Calculated properties

At the PBEsol level, NaScSTe in Cc, no. 9 (remark: doubtful: it relaxed to a cell whose proportions differ from the given one's by over 8%) shows an E_form of -1.4 eV per atom.
At the RPA@r²SCAN level, Nb3Rh in Fm-3m, no. 225 shows an E_form of -0.2 eV per atom.
At the LDA level, BiSbSSe2 in C2/m, no. 12 (remark: doubtful: it includes the strain energy of another functional's geometry) shows an E_form of -0.3 eV per atom.
According to HSE06, ordered RbAuSe1.5S0.5 in Amm2, no. 38 has an E_form of -0.6 eV per atom.
At the PET-MAD-S 1.6 (machine-learned potential) level, ordered In0.5Ga0.5Sb0.75As0.25 in P3m1, no. 156 shows an E_form of -0.2 eV per atom.
According to BLYP, VCu2 in Cmcm, no. 63 (remark: doubtful: it includes the strain energy of another functional's geometry) has an E_form of 0.2 eV per atom.
At the PBEsol level, Co5AlIn2 in I4/mmm, no. 139 shows an E_form of 0.1 eV per atom.
At the PBEsol level, K2AcSbS4 in P2/m, no. 10 shows an E_form of -1.3 eV per atom.
According to r2SCAN, germanium diphosphide in Pa-3, no. 205 has an E_form of 0.1 eV per atom.
At the rVV10 level, NbPt2S6 in C2/m, no. 12 shows an E_form of -0.6 eV per atom.
At the HSE06 level, MgNiP in P4/nmm, no. 129 shows an E_form of -0.6 eV per atom.
At the RPA@r²SCAN level, WCo2Ni in I4/mmm shows an E_form of 0.1 eV per atom.
According to MS2, CaRu2Ga3 in P6/mmm, no. 191 has an E_form of -0.3 eV per atom.
According to PBEsol, Zr2TiS3Se3 in R3, no. 146 (remark: doubtful: it includes the strain energy of another functional's geometry) has an E_form of -1.4 eV per atom.
According to OFR2, MgY3N in Pm-3m, no. 221 has an E_form of -0.8 eV per atom.
At the HSE06 level, NiRh2Zn3 in P4/mmm, no. 123 shows an E_form of -0.5 eV per atom.